formula & space group & system & theory & remark & result \\
\hline
C$_{8}$H$_{2}$I$_{4}$O$_{4}$ & C2/m, monoclinic & - & HSEsol & - & theoretical direct band gap 3.332 eV \\
titanium molybdenum sulfide TiMo$_{2}$S$_{6}$ & Cm, monoclinic & +2% biaxial strain in the (100) plane & r²SCAN+D3(BJ) & - & unit cell dimension a 12.18 Å; b-axis length 3.278 Å; cell parameter along the c axis 9.760 Å; theoretical density 4.324 g/cm^3; mean nearest-neighbor separation 2.400 Å; minimum first-shell distance around Mo 2.368 Å \\
Mg₄SeSTe₂ & No. 1 & - & PET-MAD-S 1.6 (machine-learned potential) & - & cell volume per atom 28.8 Å³ per atom \\
Pb$_{3}$ZnSTe$_{3}$ & R3m, rhombohedral & on the lattice of Cd3ZnSTe3 & DFT (r2SCAN) & doubtful: a control may not isolate what it is meant to, or may not be quite as described & threshold energy for strong absorption (10 per micrometer) 0.870 eV; R at 589 nm 41.09 %; refractive index at a wavelength of 589 nm 3.650; extinction coefficient at 589 nm 1.778; refractive index at a wavelength of 193 nm 1.071; extinction coefficient at 193 nm 2.156 \\
Co2Ga3 & P-3m1 & +2% uniaxial strain along [0001], other dimensions held & vdW-DF-cx & - & electronic DOS in a window of about ±0.2 eV centered on the Fermi energy 0.848 states/eV per atom \\
C4F6 & R-3m & - & TASK & doubtful & effective mass of electrons 9.33 m₀ \\
Ti2MoNi & P4/mmm & on the lattice of Ti2MoPd & WC & - & electronic DOS in a window of about ±0.2 eV centered on the Fermi energy 0.978 states/eV per atom; average Fermi velocity 2.899 10⁵ m/s \\
CdZnGeSe$_{4}$ & I$\bar{4}$, tetragonal & -3% biaxial strain in the (001) plane & r²SCAN0 & - & theoretical electronic band gap 2.75 eV \\
β-acetonitrile (C$_{2}$H$_{3}$N) & Cmc2$_{1}$, orthorhombic & - & M06 & - & theoretical electronic band gap 9.00 eV \\
LiBaTeF & P4/nmm & - & PET-MAD-S 1.6+D3(BJ) (machine-learned potential) & - & bulk elastic modulus 40 GPa \\
Ga$_{5}$Sb$_{3}$N$_{7}$As & P3m1, trigonal & - & r²SCAN+rVV10 & - & E$_{f}$ 0.03 eV atom⁻¹ \\
V-W compound VW$_{3}$ & Immm, orthorhombic & - & DFT (r2SCAN) & - & E$_{f}$ -0.09 eV atom⁻¹ \\